HfLu2O5 (#15) was studied in SevenNet-l3i5 (machine-learned potential), where its VRH shear modulus G equals 65.37 GPa, its Young's modulus (Voigt–Reuss–Hill average) equals 172.4 GPa, its VRH Poisson's ratio equals 0.319, its longitudinal wave speed c_L in a polycrystal equals 5.160 km s⁻¹, its shear sound speed (polycrystalline) equals 2.662 km s⁻¹ and its Debye characteristic temperature from elastic data equals 370.9 K.